Calculated properties

| crystal | space group | method | average DOS within approximately ±0.4 eV of the Fermi level [states/eV per atom] | spin polarisation near the Fermi level [%] | largest local spin magnetic moment μ_spin [μ_B] |
|---|---|---|---|---|---|
| NbV2SnO8 | Immm | DFT (PBEsol) | 0.488 | 92.46 | 1.368 |